Ru3GaGe2 (P-6m2)
functional: HSEsol
remark: doubtful: it includes the strain energy of another functional's geometry
energy relative to the P6/mmm order with 60% unlike pairs: 105.5 meV/atom